{"formula": "beryllium phosphorus nitride (BeP2N4)", "sg": "I-42d", "case": "temperature: 300, grain: 20", "xc": "r2SCAN", "lattice thermal conductivity in its best direction at 300 K by the Boltzmann equation in r2SCAN [W/(m K)]": 153.11, "mean lattice thermal conductivity with one isotope of each element at 300 K by the Boltzmann equation in r2SCAN [W/(m K)]": 151.33, "share of the heat-carrying phonons' scattering that is by four-phonon collisions at 300 K by the Boltzmann equation in r2SCAN [%]": 1.2, "free path beyond which half of the heat is carried at 300 K by the Boltzmann equation in r2SCAN [nm]": 224.0, "lattice thermal conductivity along a at 300 K by the Boltzmann equation in r2SCAN [W/(m K)]": 149.94, "lattice thermal conductivity along b at 300 K by the Boltzmann equation in r2SCAN [W/(m K)]": 149.94}
{"formula": "Li2BaY2ZrTe5", "sg": "P3m1", "xc": "r2SCAN", "largest atomic moment [μB]": 0.91, "magnetisation [T]": 0.00, "size of the spin polarisation at Fermi level [%]": 0.00, "lead of parallel spins over the best other order [meV per magnetic atom]": -62.7}
{"formula": "Sr4Ta3O10", "sg": "I4/mmm", "xc": "r2SCAN", "formation energy [eV per atom]": -3.1}
{"formula": "PbGeTeSe", "sg": "R3m", "xc": "r²SCAN with spin-orbit coupling", "spin splitting at the valence edge in r2SCAN [meV]": 309, "linear coefficient of the valence edge's spin splitting in r2SCAN [eV Å]": 2.37, "share of Rashba's pattern in the valence edge's spins in r2SCAN [%]": 100, "share of the valence edge's spins on one axis in r2SCAN [%]": 50, "overall share of the valence edge's spins on one axis in r2SCAN [%]": 50}
{"formula": "TaCoZn2", "sg": "Fm-3m", "xc": "r2SCAN", "chroma C*": 3, "lightness L*": 77, "redness a*": -2, "yellowness b*": -1, "least plasma energy over polarisations [eV]": 2.98, "ratio of the second-greatest to the greatest of the three principal plasma energies": 0.89}
{"formula": "Cu2ZnSiTe3S", "sg": "Cm", "case": "temperature: 300", "xc": "HSE06", "lattice thermal conductivity along c at 300 K by the Boltzmann equation in HSE06 [W/(m K)]": 5.25}
{"formula": "HfCuSi", "sg": "Pnma", "xc": "r2SCAN", "bulk modulus [GPa]": 165}
{"formula": "scandium monosulfide (ScS)", "sg": "P-6m2", "case": "(10-12)-oriented surface", "xc": "r2SCAN", "surface energy [J/m²]": 0.9}
{"formula": "Ga5Al5BiSb7As2", "sg": "P1", "xc": "r2SCAN", "formation energy [eV per atom]": -0.3}
{"formula": "silver metasilicate (Ag2SiO3)", "sg": "P212121", "xc": "r2SCAN", "density [g/cm³]": 6.04, "energy above competing phases [meV/atom]": 32, "cohesive energy [eV/atom]": 4.71, "measured": "Ag2SiO3 (orthorhombic, P212121): density = 6070 kg/m³, or 6.07 g/cm³"}
{"formula": "spinel zinc cobaltite", "case": "temperature: 300", "xc": "r2SCAN", "lattice thermal conductivity along c at 300 K by the Boltzmann equation in r2SCAN [W/(m K)]": 57.73}
{"formula": "ordered ZnGe0.5Si0.5P2", "sg": "I-4", "xc": "HSE06", "theoretical band gap [eV]": 1.9}
{"formula": "ZrO(SeO3)", "sg": "Pnma", "xc": "r²SCAN+D4", "static dielectric constant": 13}
{"formula": "Mg7CrS8", "sg": "I4/mmm", "case": "temperature: 300", "xc": "HSE06", "remark": "without scattering by spins, k-mesh untested", "lattice thermal conductivity in its best direction at 300 K by the Boltzmann equation in HSE06 [W/(m K)]": 8.34, "mean lattice thermal conductivity with one isotope of each element at 300 K by the Boltzmann equation in HSE06 [W/(m K)]": 8.01, "lattice thermal conductivity along a at 300 K by the Boltzmann equation in HSE06 [W/(m K)]": 8.34, "lattice thermal conductivity along b at 300 K by the Boltzmann equation in HSE06 [W/(m K)]": 8.34, "lattice thermal conductivity along c at 300 K by the Boltzmann equation in HSE06 [W/(m K)]": 7.01}
{"formula": "Li2BaTb2Sc2Te6", "sg": "R-3m", "xc": "r²SCAN, for the best-conducting or the mean polarisation", "remark": "above a zero of ε1 at 1.75 eV that is too damped to count", "energy of the lowest plasmon for the best-conducting or the mean polarisation [eV]": 14.22}
{"formula": "Rh3AgIn4", "sg": "Im-3m", "xc": "r²SCAN+rVV10", "density [g/cm³]": 10.77, "cohesive energy [eV/atom]": 4.26, "states at Fermi level [per eV per atom]": 0.554}